Task: estimate the r²SCAN result for a Ga atom (bonded to 4 O; 2.88 Å from the defect) at an O vacancy (charge +2; the missing O was bonded to 3 Ga; nearest metals Ga at 2.3 Å, Ga at 2.3 Å, Ga at 2.9 Å, Ga at 3.0 Å and Zn at 3.3 Å) in amorphous Ga-Zn-O with Ga:Zn = 5:1 (remark: not checked against measurements; a learned potential made the glass; includes a lasting rearrangement of the glass; without the cell's charged background, about 0.2 eV higher per unit of positive charge; with the core hole its sign may differ).
Answer: initial-state Ga 1s binding-energy shift (relative to its element's mean in the defect-free film) 0.59 eV and initial-state Ga 1s binding-energy shift (relative to the same atom without the defect) 0.47 eV

Task: estimate the r²SCAN result for a Ga atom (bonded to 4 O; 3.71 Å from the defect) at an O vacancy (charge +2; the missing O was bonded to 3 Ga; nearest metals Ga at 2.0 Å, Ga at 2.5 Å, Ga at 3.1 Å, Ga at 3.5 Å and Ga at 3.5 Å) in amorphous Ga-Zn-O with Ga:Zn = 2:1 (remark: not checked against measurements; a learned potential made the glass; without the cell's charged background, about 0.2 eV higher per unit of positive charge; with the core hole its sign may differ).
Answer: initial-state Ga 1s binding-energy shift (relative to its element's mean in the defect-free film) -0.23 eV and initial-state Ga 1s binding-energy shift (relative to the same atom without the defect) -0.17 eV

Q: What does r²SCAN give for a Ga atom (bonded to 5 O; 3.93 Å from the defect) at an O vacancy holding one H (charge -1; as H on metal; the missing O was bonded to 3 In and 1 Ga; nearest metals Ga at 1.8 Å, In at 2.2 Å, In at 2.4 Å, In at 2.7 Å and Ga at 2.8 Å) in amorphous In-Ga oxide (In:Ga = 1:2) (remark: not checked against measurements; a learned potential made the glass; metals trap two of the electrons, and in HSE06 such forms are almost never as stable as charge +1; includes a lasting rearrangement of the glass; without the cell's charged background, about 0.2 eV higher per unit of positive charge; with the core hole its sign may differ)?
A: The initial-state Ga 1s binding-energy shift (relative to its element's mean in the defect-free film) is 0.27 eV and the initial-state Ga 1s binding-energy shift (relative to the same atom without the defect) is 0.16 eV.

Q: What does r²SCAN give for a Ga atom (bonded to 5 O; 3.81 Å from the defect) at an O vacancy holding two H (charge 0; as two H on metals; the missing O was bonded to 2 In and 1 Ga; nearest metals Ga at 2.0 Å, In at 2.0 Å, In at 2.2 Å, Ga at 3.2 Å and Ga at 3.4 Å) in a-In–Ga–Zn–O with cation ratio In:Ga:Zn = 3:2:1 (remark: not checked against measurements; a learned potential made the glass; with the core hole its sign may differ)?
A: The initial-state Ga 1s binding-energy shift (relative to its element's mean in the defect-free film) is -0.12 eV and the initial-state Ga 1s binding-energy shift (relative to the same atom without the defect) is 0.00 eV.

Task: estimate the r²SCAN result for a Ga atom (bonded to 5 O; 2.82 Å from the defect) at interstitial H (charge +1; as a hydroxyl; nearest metals Ga at 2.4 Å, Ga at 2.6 Å, In at 2.7 Å, Ga at 2.8 Å and Ga at 3.0 Å) in a-In–Ga–Zn–O with cation ratio In:Ga:Zn = 2:3:1 (remark: not checked against measurements; a learned potential made the glass; without the cell's charged background, about 0.2 eV higher per unit of positive charge; with the core hole its sign may differ).
Answer: initial-state Ga 1s binding-energy shift (relative to its element's mean in the defect-free film) 0.37 eV and initial-state Ga 1s binding-energy shift (relative to the same atom without the defect) 0.02 eV

Task: estimate the r²SCAN result for a Ga atom (neighbours O at 1.82, 1.83 and 1.86 Å; H at 1.61 Å; nearest metal Ga at 3.02 Å; 1.61 Å from the defect) at an O vacancy holding one H (charge +1; as H on metal; the missing O was bonded to 1 In and 2 Ga; nearest metals Ga at 1.7 Å, In at 2.1 Å, Ga at 2.3 Å, Ga at 3.2 Å and Ga at 3.4 Å) in amorphous In-Ga-O with In:Ga = 1:5 (remark: not checked against measurements; a learned potential made the glass; without the cell's charged background, about 0.2 eV higher per unit of positive charge; with the core hole its sign may differ).
Answer: initial-state Ga 1s binding-energy shift (relative to its element's mean in the defect-free film) 0.71 eV and initial-state Ga 1s binding-energy shift (relative to the same atom without the defect) 0.65 eV

Q: What does r²SCAN give for a Ga atom (bonded to 4 O; 3.57 Å from the defect) at an O vacancy (charge +2; the missing O was bonded to 1 In and 2 Ga; nearest metals Ga at 2.1 Å, Ga at 2.3 Å, In at 3.2 Å, In at 3.4 Å and Ga at 3.5 Å) in a-In–Ga–Zn–O with cation ratio In:Ga:Zn = 1:2:1 (remark: not checked against measurements; a learned potential made the glass; the structure isn't a minimum in HSE06; includes a lasting rearrangement of the glass; without the cell's charged background, about 0.2 eV higher per unit of positive charge; with the core hole its sign may differ)?
A: The initial-state Ga 1s binding-energy shift (relative to its element's mean in the defect-free film) is -0.03 eV and the initial-state Ga 1s binding-energy shift (relative to the same atom without the defect) is -0.28 eV.

Q: What does r²SCAN give for a Ga atom (bonded to 4 O; to 5 O without the defect; 2.07 Å from the defect) at an O vacancy (charge +2; the missing O was bonded to 1 In and 2 Ga; nearest metals Ga at 2.1 Å, In at 2.1 Å, Ga at 2.6 Å, Ga at 3.0 Å and In at 3.5 Å) in a-In–Ga–Zn–O with cation ratio In:Ga:Zn = 1:4:1 (remark: not checked against measurements; a learned potential made the glass; without the cell's charged background, about 0.2 eV higher per unit of positive charge; with the core hole its sign may differ)?
A: The initial-state Ga 1s binding-energy shift (relative to its element's mean in the defect-free film) is -0.23 eV and the initial-state Ga 1s binding-energy shift (relative to the same atom without the defect) is 0.28 eV.